DFT results

1. CaF2 in Fm-3m: PET-OMAD-S (machine-learned potential) aggregate compressional wave velocity VP 6.570 km s⁻¹, polycrystalline transverse sound velocity 3.651 km s⁻¹, elastic-constant Debye temperature TD 511.4 K; vs measured: longitudinal speed of sound = 6.667 km/s (fluorite, 298 K, Hill average of single-crystal constants, pulse ultrasonic), transverse speed of sound = 3.664 km/s (fluorite, 298 K, Hill average of single-crystal constants, pulse ultrasonic), Debye temperature = 474 K (from Debye-type fit to thermal expansion)
2. ZrSb2 (zirconium diantimonide) in I4/mcm: LDA calculated bandgap energy 0.00 eV
3. Ca2P2O7 (dicalcium pyrophosphate) in C2/m: HSE06 calculated smallest valence-to-conduction band gap at the same k-point 7.421 eV
4. TiCrRu5Ir in Amm2, at 8 GPa: r²SCAN volume 13.3 Å³ per atom
5. Al2 O8 Pb1 Si2 in P-3: r2SCAN0 calculated bandgap energy 6.75 eV
6. S5 Sb1 Sc1 Sn2 in R3m: vdW-DF-cx density of states within about 0.2 eV of the Fermi energy 0.102 states/eV per atom
7. In1 Zr2 in P6_3/mmc: HSE06 volume 22.3 Å³ per atom
8. C1 Mo2 N2 Ti1 in Cm: PBEsol cell parameter a 7.433 angstrom, lattice parameter b 2.857 angstrom, unit-cell edge length c 5.677 angstrom, mass density 7.900 g/cc, mean nearest-neighbour (NN) spacing 2.137 angstrom, β angle of the conventional unit cell 102.6 deg
9. MgSc3Pd2 in P4/mmm: optB88-vdW density of states within about 0.2 eV of the Fermi energy 0.842 states/eV per atom
10. Ca1 Mg3 O4 in Pmmm: HSE06 calculated bandgap energy 5.73 eV
11. Br6 Ir1 Li1 Rb2 in P-3m1: PET-OMat-S (machine-learned potential) formation enthalpy -1.28 eV per atom
12. Au1 O2 Rb5 Te1 in P4/mmm: HSE06 mass density 4.221 g/cc, mean nearest-neighbour (NN) spacing 2.664 angstrom, cell parameter a 5.685 angstrom, unit-cell edge length c 9.542 angstrom, average nearest-neighbor distance at the 2-coordinate Au site 1.998 angstrom